{"formula": "R3m phase of InGaZnO4 with tin impurities occupying 4% of the indium lattice sites (4.9×10²⁰ per cm³)", "case": "crystal with Ga and Zn in separate layers, periodic array of neutral dopants, at the undoped r2SCAN lattice, no spin-orbit coupling", "xc": "r2SCAN", "remark": "not checked against measurements", "zone-folding-corrected Fermi velocity ratio vF(doped)/vF(undoped band)": 0.99, "spectral weight of the unfolded band at the Fermi surface [%]": 98, "Sn band character at EF [%]": 1.8, "host band weight on the substitution site before doping (at the Fermi surface) [%]": 1.2}
{"formula": "2H-MoSe2 (space group P63/mmc) doped with 2.0×10²¹ cm⁻³ arsenic occupying 6.25% of the selenium sites", "case": "bulk layered crystal, periodic array of neutral dopants, at the undoped r2SCAN+rVV10 lattice, no spin-orbit coupling", "xc": "r2SCAN on r2SCAN+rVV10 geometries", "remark": "not checked against measurements", "zone-folding-corrected Fermi velocity ratio vF(doped)/vF(undoped band)": 0.91, "spectral weight of the unfolded band at the Fermi surface [%]": 81, "As band character at EF [%]": 3.6, "host band weight on the substitution site before doping (at the Fermi surface) [%]": 1.6}
{"formula": "SnO2 (P42/mnm) with Zr on 6.25% of the Sn sites (1.7×10²¹ cm⁻³)", "case": "periodic array of neutral dopants, at the undoped r2SCAN lattice, no spin-orbit coupling", "xc": "LAK on r2SCAN geometries", "remark": "not checked against measurements", "ratio of doped to pristine conduction band velocity where EF would lie with one electron per dopant, corrected for the array's zone folding": 0.98, "unfolded CB spectral weight at EF assuming 1 e⁻ per dopant [%]": 92, "fraction of conduction-band weight on zirconium at the level one electron per dopant would fill to [%]": 1.1, "contribution of the replaced host atom to the conduction band before doping, at the Fermi level for one electron per dopant [%]": 3.4}
{"formula": "Ge:P (Fd-3m, [P] = 8.1×10²⁰ cm⁻³, 1.85% of Ge sites)", "case": "periodic array of neutral dopants, at the undoped r2SCAN lattice, no spin-orbit coupling, conduction band edge taken at L", "xc": "TASK on r2SCAN geometries", "remark": "not checked against measurements; the band is ill-defined at some k-points", "zone-folding-corrected Fermi velocity ratio vF(doped)/vF(undoped band)": 0.96, "spectral weight of the unfolded band at the Fermi surface [%]": 84, "P band character at EF [%]": 8.2, "host band weight on the substitution site before doping (at the Fermi surface) [%]": 1.9}
{"formula": "InAs (F-43m) at 6.25% Cd occupancy of the In site (1.1×10²¹ Cd atoms per cm³)", "case": "periodic array of neutral dopants, at the undoped r2SCAN+rVV10 lattice, no spin-orbit coupling", "xc": "LAK on r2SCAN geometries", "remark": "not checked against measurements", "zone-folding-corrected Fermi velocity ratio vF(doped)/vF(undoped band)": 0.99, "spectral weight of the unfolded band at the Fermi surface [%]": 86, "Cd band character at EF [%]": 4.7, "host band weight on the substitution site before doping (at the Fermi surface) [%]": 1.7}
{"formula": "Si:Ga (Fd-3m, [Ga] = 7.7×10²⁰ cm⁻³, 1.56% of Si sites)", "case": "periodic array of neutral dopants, at the undoped r2SCAN lattice, no spin-orbit coupling", "xc": "TASK on r2SCAN geometries", "remark": "not checked against measurements", "zone-folding-corrected Fermi velocity ratio vF(doped)/vF(undoped band)": 0.99, "spectral weight of the unfolded band at the Fermi surface [%]": 89, "Ga band character at EF [%]": 6.4, "host band weight on the substitution site before doping (at the Fermi surface) [%]": 1.6}
{"formula": "P63mc phase of ZnO incorporating 2.6×10²¹ Hf atoms per cm³ in place of 6.25% of its Zn atoms", "case": "periodic array of neutral dopants, at the undoped r2SCAN lattice, no spin-orbit coupling", "xc": "LAK on r2SCAN geometries", "remark": "not checked against measurements", "zone-folding-corrected Fermi velocity ratio vF(doped)/vF(undoped band)": 0.97, "spectral weight of the unfolded band at the Fermi surface [%]": 92, "Hf band character at EF [%]": 3.7, "host band weight on the substitution site before doping (at the Fermi surface) [%]": 2.6}
{"formula": "GaAs (space group F-43m) doped with 3.4×10²⁰ cm⁻³ Mg occupying 1.56% of the Ga sublattice", "case": "periodic array of neutral dopants, at the undoped r2SCAN lattice, no spin-orbit coupling", "xc": "LAK on r2SCAN geometries", "remark": "not checked against measurements", "zone-folding-corrected Fermi velocity ratio vF(doped)/vF(undoped band)": 0.96, "spectral weight of the unfolded band at the Fermi surface [%]": 95, "Mg band character at EF [%]": 0.4, "host band weight on the substitution site before doping (at the Fermi surface) [%]": 0.4}